Calculated properties

SOGGA11 predicts that BaSr2NiO4 (C2/c) (at 5 GPa) has a calculated E_gap of 0.51 eV.
HSEsol predicts that K3SSe3Ta (Cm) has a lowest ω_opt(Γ) (< 0 if imaginary) of 44.49 cm^-1.
HISS+SOC gives AsBaGeRh2 (I4mm) (+1.5% biaxial strain in the (001) plane) an atomic volume of 21.5 Å^3/atom.
PBEsol+D3(BJ) gives S2TeZn3 (P3m1) a calculated E_gap of 0.37 eV.
HSE06+D3(BJ) gives In3Te4 (R-3m) (-1.5% uniaxial strain along [1-100]) an atomic volume of 28.9 Å^3/atom.
HSE06 hybrid DFT predicts that AgAuCaPd (I-4m2) (remark: doubtful: it includes the strain energy of another functional's geometry) has a ΔE_f of -0.51 eV/atom.
PET-OMat-S (machine-learned potential) gives Hf3Au (Pm-3n) a ΔE_f of -0.26 eV/atom.
optPBE-vdW predicts that AuH3Rb (I4/mmm) has a Debye temperature from elastic constants of 171.9 K.
r2SCAN meta-GGA gives CdK2Te4Th (P2/m) a calculated E_gap of 1.29 eV.
DFT-LDA predicts that Cu2GeZr (Fm-3m) has a calculated E_gap of 0.00 eV.
DFT (PBEsol) gives CrTa5 (P4/mmm) a lowest ω_opt(Γ) (< 0 if imaginary) of 46.45 cm^-1.
mBEEF predicts that AgAu (Pmmn) has an electronic density of states near the Fermi level (within about 0.2 eV) of 0.242 states/eV per atom and an average v_F of 11.92 10⁵ m/s.
r2SCAN meta-GGA predicts that cesium lead bromide (I4/mcm) (+1.6% biaxial strain in the (110) plane) has a lattice constant a of 8.252 Å, a lattice parameter c of 12.24 Å, a ρ of 4.620 g/cm3, a mean nearest-neighbor separation of 3.163 Å, a shortest center-to-vertex distance in the Pb coordination polyhedron of 2.982 Å and a maximum distance from Pb to its first-shell neighbors of 3.061 Å. When unstrained CsPbBr3 (orthorhombic, Pnma) is measured, the density is 4.86 g/cm³.
rVV10 gives Se2Te2VZr (P2/m) (on the lattice of ZrHfSe2Te2) an electronic density of states near the Fermi level (within about 0.2 eV) of 0.617 states/eV per atom, an electron spin polarization in an energy window around E_F of 72.97 % and a maximum local spin moment of 1.488 Bohr magnetons.
r2SCAN meta-GGA gives TaNbMo8 (Cmmm) (+2% biaxial strain in the (001) plane) an average in-plane normal stress (+ tensile, − compressive) of 7.096 GPa.
DFT-LDA predicts that Cu3NiAl8 (Pm-3m) (on the lattice of NiPt3Al8) (remark: doubtful) has an electronic density of states near the Fermi level (within about 0.4 eV) of 0.300 states/eV per atom.
PET-OMAD-S (machine-learned potential) gives GaAl5Sb5As (Cm) a K_0 of 53 GPa.
DFT-LDA predicts that In2N4ScY (P4/mmm) (+3.6% biaxial strain in the (001) plane) has an atomic volume of 13.2 Å^3/atom.
HSE06 hybrid DFT gives ordered MoS1.75Te0.25 (R3m) (remark: doubtful: the run may have ended in a false, metastable or unconverged electronic or spin state) a calculated E_gap of 0.00 eV.
vdW-DF-cx gives N2VW (P-62m) an electronic density of states near the Fermi level (within about 0.4 eV) of 0.493 states/eV per atom.
optB86b-vdW predicts that Al4CoCu (R-3m) has an atomic volume of 15.5 Å^3/atom.
HISS predicts that SiZn4 (I4/m) has an electronic density of states near the Fermi level (within about 0.2 eV) of 0.259 states/eV per atom.
GFN1-xTB (tight binding) gives B4NPAs2 (Pm) an atomic volume of 11.0 Å^3/atom.
DFT (PBEsol) predicts that Au3Hf (R-3m) has an electronic density of states near the Fermi level (within about 0.4 eV) of 0.957 states/eV per atom.